DFT results

r²SCAN+rVV10 predicts that triisobutylaluminium adsorbed on a full inhibitor layer of (dimethylamino)trimethylsilane (bound by SiMe3(NMe2) → SiC5H14N* + ½ H2; 1.9 per nm²), less one molecule per cell, on pristine Ru(0001) (1.57 nm² of surface per supercell) has a shortest adsorbate–surface Al–Ru distance (Al of the adsorbate, Ru of the surface) of 2.63 Å and an elevation of the precursor's Al above the highest non-hydrogen atom of the undisturbed layer of -2.4 Å.
transition-state theory on optB88-vdW//r²SCAN+rVV10 predicts that the reaction Ru(tmm)(CO)3 → Ru(tmm)(CO)2* + CO* (Ru(tmm)(CO)3 = tricarbonyl(trimethylenemethane)ruthenium) at a full inhibitor layer of CF3COOH (bound by CF3COOH → C2O2F3* + ½ H2; 6.1 per nm²) on pristine Cu(111) (supercell area 1.48 nm², p_gas = 10 Pa) (remark: not checked against measurements; a surface atom is drawn up, over an unknown barrier; an unconfirmed saddle; with estimated vibrations) has a decadic logarithm of the rate coefficient in s⁻¹ for reaction out of the adsorbed state at 250 °C of -4.9.
optB88-vdW//r²SCAN+rVV10 predicts that the reaction MoCl5 → MoCl4* + Cl* at a full inhibitor layer of iodoethane (bound by EtI → C2H5* + I*; 1.7 per nm²), less one molecule per cell, on clean TiN(100) surface (1.78 nm² of surface per supercell) (remark: not checked against measurements; an unconfirmed saddle; its electronic state is in doubt; the inhibitors move aside, over an unknown barrier) has an apparent activation energy relative to the separated reactants of -4.70 eV, a reaction barrier from the adsorbed state of 0.96 eV and an E_TS(inhibited) − E_TS(uninhibited), each at its best site of 0.36 eV.
optB88-vdW//r²SCAN+rVV10 gives the reaction BuSH → SBu* + H* (by S-H scission, with the H going to the surface's N; BuSH = butanethiol) on clean c-TaN(100), distorted (1.54 nm² of surface per supercell) (remark: r2SCAN+rVV10 missed its lab check on barriers; a structure isn't fully relaxed; its electronic state is in doubt; the ideal slab's distortion is peculiar to this cell) a reaction barrier from the adsorbed state of 0.43 eV and an apparent activation energy relative to the separated reactants of -0.89 eV.